We ran DD-r2SCANH with spin-orbit coupling on NaGeSbO5 (space group C2/c) and found that its lowest direct band-to-band transition energy minus band gap in DD-r2SCANH is 0.00 eV.

When ZnInSbTe (space group R3m) is calculated with DD-r2SCANH with spin-orbit coupling, the lowest direct band-to-band transition energy minus band gap in DD-r2SCANH is 0.00 eV.

We ran DD-r2SCANH with spin-orbit coupling on yttrium hydride oxide (space group R-3m, rhombohedral) and found that its lowest direct band-to-band transition energy minus band gap in DD-r2SCANH is 0.90 eV.

We ran DD-r2SCANH with spin-orbit coupling on MgBe2Te3 (space group Cc) and found that its lowest direct band-to-band transition energy minus band gap in DD-r2SCANH is 0.59 eV.

We ran DD-r2SCANH with spin-orbit coupling on Ag2BeSnTe4 (space group I-4, tetragonal) and found that its lowest direct band-to-band transition energy minus band gap in DD-r2SCANH is 0.10 eV.

When K2CuNbSe4 (space group Fddd, orthorhombic) is calculated with DD-r2SCANH with spin-orbit coupling, the lowest direct band-to-band transition energy minus band gap in DD-r2SCANH is 0.18 eV.

We ran DD-r2SCANH with spin-orbit coupling on silver(I) tungstate (space group P-1, triclinic) and found that its lowest direct band-to-band transition energy minus band gap in DD-r2SCANH is 0.08 eV.

When Ga2AlTe3 (space group C2/m, monoclinic) is calculated with DD-r2SCANH with spin-orbit coupling, the lowest direct band-to-band transition energy minus band gap in DD-r2SCANH is 0.03 eV.

We ran DD-r2SCANH with spin-orbit coupling on silver aluminium telluride (space group I-42d, tetragonal) and found that its lowest direct band-to-band transition energy minus band gap in DD-r2SCANH is 0.00 eV.

When LiCl (space group P63mc) is calculated with DD-r2SCANH, the lowest direct band-to-band transition energy minus band gap in DD-r2SCANH is 0.00 eV.

When CsErW2O8 (space group C2/c) is calculated with DD-r2SCANH (remark: 4f levels left out), the lowest direct band-to-band transition energy minus band gap in DD-r2SCANH is 0.00 eV.

We ran DD-r2SCANH with spin-orbit coupling on Ta2Mo2O11 (space group R-3m, rhombohedral) and found that its lowest direct band-to-band transition energy minus band gap in DD-r2SCANH is 0.00 eV.

When CuGa2AsSe2 (space group I-4m2) is calculated with DD-r2SCANH with spin-orbit coupling, the lowest direct band-to-band transition energy minus band gap in DD-r2SCANH is 0.00 eV.

When BaCaGaF7 (space group P2_1/c, monoclinic) is calculated with DD-r2SCANH with spin-orbit coupling, the lowest direct band-to-band transition energy minus band gap in DD-r2SCANH is 0.00 eV.

When rubidium tetraselenotungstate (space group Pnma, orthorhombic) is calculated with DD-r2SCANH with spin-orbit coupling, the lowest direct band-to-band transition energy minus band gap in DD-r2SCANH is 0.00 eV.

We ran DD-r2SCANH with spin-orbit coupling on alpha-quartz GeO2 (space group P3221) and found that its lowest direct band-to-band transition energy minus band gap in DD-r2SCANH is 0.06 eV.

When NaAlSe2 (space group I4/mcm, tetragonal) is calculated with DD-r2SCANH with spin-orbit coupling, the lowest direct band-to-band transition energy minus band gap in DD-r2SCANH is 0.18 eV.

When barium zincate (space group Cmcm, orthorhombic) is calculated with DD-r2SCANH with spin-orbit coupling, the lowest direct band-to-band transition energy minus band gap in DD-r2SCANH is 0.00 eV.

When LaHSiO3 (space group P-62c, hexagonal) is calculated with DD-r2SCANH with spin-orbit coupling, the lowest direct band-to-band transition energy minus band gap in DD-r2SCANH is 0.07 eV.

We ran DD-r2SCANH with spin-orbit coupling on hexagonal zinc(II) selenide and found that its lowest direct band-to-band transition energy minus band gap in DD-r2SCANH is 0.00 eV.

We ran DD-r2SCANH with spin-orbit coupling on Sr2Ga2O5 (space group Pbca) and found that its lowest direct band-to-band transition energy minus band gap in DD-r2SCANH is 0.00 eV.

When ordered W0.75Mo0.25Se2 (space group P-6m2, hexagonal) is calculated with DD-r2SCANH with spin-orbit coupling, the lowest direct band-to-band transition energy minus band gap in DD-r2SCANH is 0.07 eV.

When SrSn2O3 (space group Pnma, orthorhombic) is calculated with DD-r2SCANH with spin-orbit coupling, the lowest direct band-to-band transition energy minus band gap in DD-r2SCANH is 0.34 eV.

We ran DD-r2SCANH with spin-orbit coupling on orthorhombic yttrium tungstate and found that its lowest direct band-to-band transition energy minus band gap in DD-r2SCANH is 0.06 eV.

When disodium tungstate (space group Fd-3m, cubic) is calculated with DD-r2SCANH with spin-orbit coupling, the lowest direct band-to-band transition energy minus band gap in DD-r2SCANH is 0.00 eV.

When Mg6TiO8 (space group Fm-3m, cubic) is calculated with DD-r2SCANH, the lowest direct band-to-band transition energy minus band gap in DD-r2SCANH is 0.03 eV.

When zircon-type tantalum borate is calculated with DD-r2SCANH with spin-orbit coupling, the lowest direct band-to-band transition energy minus band gap in DD-r2SCANH is 0.04 eV.

When β-GeSe2 (space group P21/c) is calculated with DD-r2SCANH with spin-orbit coupling, the lowest direct band-to-band transition energy minus band gap in DD-r2SCANH is 0.00 eV.

We ran DD-r2SCANH with spin-orbit coupling on LuAP (space group Pnma, orthorhombic) and found that its lowest direct band-to-band transition energy minus band gap in DD-r2SCANH is 0.00 eV.

When tin sesquioxide (space group R-3, rhombohedral) is calculated with DD-r2SCANH with spin-orbit coupling, the lowest direct band-to-band transition energy minus band gap in DD-r2SCANH is 0.32 eV.

When AlSiCN (space group Pmn2_1, orthorhombic) is calculated with DD-r2SCANH, the lowest direct band-to-band transition energy minus band gap in DD-r2SCANH is 0.78 eV.

When Mg2CdZnSe4 (space group I-42m) is calculated with DD-r2SCANH with spin-orbit coupling, the lowest direct band-to-band transition energy minus band gap in DD-r2SCANH is 0.00 eV.